First-principles data

revTPSS predicts that Hf₂Ti₂CN₃ [Cm] (+1.6% biaxial strain in the (001) plane) has a density of states N(E) averaged over approximately EF ± 0.2 eV of 0.357 states/eV per atom.
DFT-r2SCAN gives In2AsSb [R-3m] (+2% biaxial strain in the (10-10) plane) a density of states N(E) averaged over approximately EF ± 0.2 eV of 0.504 states/eV per atom.
WC predicts that Pd4SiGe [P-6m2] has a density of states N(E) averaged over approximately EF ± 0.2 eV of 0.472 states/eV per atom.
DFT-PBEsol gives MgAgCu [Imma] (-2% uniaxial strain along [010]) a density of states N(E) averaged over approximately EF ± 0.2 eV of 0.400 states/eV per atom, a strain-induced change in total energy of 1.708 meV atom⁻¹ and a longitudinal stress in uniaxial tension (+) or compression (−) of -1.702 GPa.
revPBE gives TiTaSiGe [Pmmn] (+2.4% biaxial strain in the (100) plane) a density of states N(E) averaged over approximately EF ± 0.2 eV of 0.457 states/eV per atom.
DFT-PBEsol gives FePtNi₂ [Pmma] (+2.4% uniaxial strain along [100], other dimensions held) a density of states N(E) averaged over approximately EF ± 0.2 eV of 0.799 states/eV per atom, a spin polarisation in the vicinity of the Fermi level of -56.58 %, a largest local spin magnetic moment μ_spin of 3.002 μ_B, a strain-induced change in total energy of 7.636 meV atom⁻¹ and a longitudinal stress in uniaxial tension (+) or compression (−) of 8.529 GPa.
rSCAN gives ordered Ga₀.₅Al₀.₅ [R-3m] a density of states N(E) averaged over approximately EF ± 0.2 eV of 0.385 states/eV per atom and an avg. Fermi velocity vF of 14.82 10⁵ m/s.
DFT-PBEsol predicts that Ru₂CuAl₆ [C2/m] (+4.5% shear strain between [010] and [100]) has a density of states N(E) averaged over approximately EF ± 0.2 eV of 0.208 states/eV per atom and a strain-induced change in total energy of 11.55 meV atom⁻¹.